{"compound": "orthorhombic Ni₂BaN₄", "space_group": "Cmmm", "method": "r2SCAN meta-GGA", "principal EFG component V_zz at the Ba site [×10²¹ V/m²]": -5.37, "EFG asymmetry parameter η at the Ba site": 0.64, "magnitude of the Ba quadrupole coupling constant [MHz]": 30.7, "highest ν_NQR(Ba) [MHz]": 16.3, "principal EFG component V_zz at the Ni site [×10²¹ V/m²]": 2.86, "EFG asymmetry parameter η at the Ni site": 0.65}
{"compound": "tetragonal Pt₈Rh", "space_group": "I4/mmm", "method": "r2SCAN meta-GGA", "mean Bader atomic volume of rhodium [Å³]": 13.3, "mean Bader atomic volume of platinum [Å³]": 15.5}
{"compound": "FrLiS", "space_group": "P4/nmm", "method": "r2SCAN+rVV10", "principal EFG component V_zz at the S site [×10²¹ V/m²]": 0.66, "EFG asymmetry parameter η at the S site": 0.00, "magnitude of the S quadrupole coupling constant [MHz]": 1.10, "highest ν_NQR(S) [MHz]": 0.552}
{"compound": "monoclinic Cr₃O₈", "space_group": "C2/m", "method": "r2SCAN+U+rVV10", "net spin moment [Bohr magnetons per atom]": 0.0}
{"compound": "monoclinic PtPd₈Te₂", "space_group": "C2/m", "method": "r2SCAN meta-GGA", "PDOS(E_F) of palladium 4d orbitals per eV per atom of Pd": 0.44, "PDOS(E_F) of platinum 5d orbitals per eV per atom of Pt": 1.30, "PDOS(E_F) of tellurium 5s orbitals per eV per atom of Te": 0.053, "PDOS(E_F) of tellurium 5p orbitals per eV per atom of Te": 0.44}
{"compound": "PdSnSe2", "space_group": "Pmn21", "method": "HSE06 hybrid DFT", "calculated bandgap [eV]": 0.0}
{"compound": "monoclinic Zn₄AuCu", "space_group": "C2/m", "method": "r2SCAN meta-GGA", "(ρλ)_max (worst transport axis) [×10⁻¹⁶ Ω m²]": 10.4}
{"compound": "tetragonal RhRuKAs₂", "space_group": "I4̄m2", "method": "r2SCAN meta-GGA", "density of electronic states at ε_F [per eV per atom]": 0.27}
{"compound": "monoclinic Nb₆O", "space_group": "C2/m", "method": "r2SCAN meta-GGA", "real part of the dielectric constant at a wavelength of 633 nm": -1.6, "dielectric loss factor ε″ at 633 nm wavelength": 27}
{"compound": "BiPd3O6", "space_group": "Cmmm", "method": "r2SCAN meta-GGA", "n(Bi 6s) per atom summed over filled states": 1.8, "centre of gravity of the occupied Bi 6s states with respect to the Fermi energy [eV]": -9.55, "n(Bi 6p) per atom summed over filled states": 1.3, "centre of gravity of the occupied Bi 6p states with respect to the Fermi energy [eV]": -4.90, "n(Pd 4d) per atom summed over filled states": 8.2, "centre of gravity of the occupied Pd 4d states with respect to the Fermi energy [eV]": -3.65}
{"compound": "tetragonal ZnPt₃Mn₂", "space_group": "P4/mmm", "method": "r2SCAN meta-GGA", "E_form [eV per atom]": -0.7}
{"compound": "rhombohedral MnGeSe₃", "space_group": "R3̄", "method": "r2SCAN+rVV10", "distance between the nearest germanium and selenium atoms [Å]": 2.36, "distance between the nearest manganese and selenium atoms [Å]": 2.63}
{"compound": "hexagonal Ca₁₃Ba₃", "space_group": "P6̄m2", "method": "r2SCAN meta-GGA", "net spin moment [Bohr magnetons per atom]": 0.0}
{"compound": "monoclinic InTl₂NaI₄", "space_group": "P2/m", "method": "r2SCAN+rVV10", "ΔE_hull [meV per atom]": 36, "cohesive energy (E_coh) [eV per atom]": 2.61, "density [g/cm3]": 5.53, "spin-orbit-corrected formation energy per atom [eV per atom]": -0.774}
{"compound": "tetragonal Ru₃Ta₂Y", "space_group": "P4/mmm", "method": "r2SCAN meta-GGA", "shear modulus of elasticity [GPa]": 86.8, "modulus of elasticity in tension [GPa]": 225, "Poisson ratio (ν)": 0.30, "density [g/cm3]": 12.1, "bulk modulus of elasticity [GPa]": 186, "A_U": 0.48}
{"compound": "monoclinic CoBa₂Si₂O₇", "space_group": "C2/c", "method": "HSE06 hybrid DFT", "magnitude of the largest Co magnetic moment within atomic spheres [μ_B]": 2.53}